| formula | symmetry | system | theory | theoretical band gap [eV] |
|---|---|---|---|---|
| tetragonal NaGaO2 | No. 122 | (100) plane strained biaxially by -3%, remaining dimensions unchanged | r2SCAN | 3.62 |